First-principles data

At the PBEsol on HSE06 geometries level, Li replacing Mg adjacent to Na replacing Mg in rock-salt magnesium monoxide (charge -1, spin 1/2, about Cs symmetry, nucleus: Mg with 6 O at 2.03 to 2.12 Å, 2.11 Å from the atom with the most spin) (remark: HSE06, which gave the structure, may spread the hole too far; the isotropic part lacks core polarization) shows an isotropic ²⁵Mg hyperfine coupling a of 2.44 MHz and an axial ²⁵Mg hyperfine coupling b (A∥ = a + 2b) of -0.39 MHz.